Compound	Symmetry	System	Method	Volume per atom [A^3/atom]
CsKTi2O12I2	No. 5	+1.6% biaxial strain in the (001) plane	PBEsol	16.7